Simulation summary

r2SCAN+rVV10 run on Ca-substituted wurtzite ZnO (33.3% cation-site substitution), fully relaxed, single Zn₃₂Ca₁₆O₄₈ SQS (remark: not checked against measurements) finished: piezoelectrically stiffened longitudinal sound velocity along the c axis = 5.87 km/s
HSE06 on r2SCAN geometries run on low-density a-InGaZnO₄ model with ρ = 5.24 g·cm⁻³, O atom (neighbours Zn at 1.86 Å (which has 4 O), Zn at 1.95 Å (4 O), In at 2.05 Å (5 O); 2.39 Å from the defect) at interstitial H (charge 0; as H on metal; nearest metals Zn at 1.8 Å, Ga at 3.1 Å, Zn at 3.2 Å, In at 3.2 Å and In at 3.3 Å) (remark: a learned potential made the glass; this form is never the stable one in HSE06) finished: s-orbital spin population in the atom's PAW sphere = 0.007 electrons, p-orbital spin population in the atom's PAW sphere = 0.132 electrons